Simulation summary

We ran r2SCAN+rVV10 on the reaction O-SiMe3* + Al2Me6 → O-Al2Me5* + SiMe4 (inhibitor's displacement; following O-H* + SiMe3(NMe2) → O-SiMe3* + HNMe2; the grafted Si is bonded to one O of the surface) on SiO2(101) surface (α-cristobalite) bearing 4.9 OH/nm² as single silanols (slab model with a 1.63 nm² lateral cell) (remark: not checked against measurements; a higher saddle may lie on the way) and found that its transition-state energy relative to the adsorbed state is 2.16 eV, its transition-state energy relative to the separated reactants is 1.36 eV, its Ea,rev (from adsorbed products) is 2.29 eV and its ΔE‡_overall, largest rise from any state to a subsequent one, desorption step included is 2.16 eV.
We ran HSE06-D3(BJ)//r2SCAN+rVV10 on the reaction Si2H6(g) → Si2H5* + H* (dissociative adsorption) at two neighbouring rebonded atoms at a step's foot (bare Si and bare Si) on 2×1-reconstructed Si(001) with rebonded SB steps, otherwise H-terminated (slab model with a 4.73 nm² lateral cell) (remark: r2SCAN+rVV10 missed its lab check on barriers) and found that its transition-state energy relative to the adsorbed state is 0.06 eV, its transition-state energy relative to the separated reactants is -0.56 eV, its reverse activation energy is 2.25 eV and its effective energy barrier (largest climb from any state to any later state on the path) is 0.06 eV.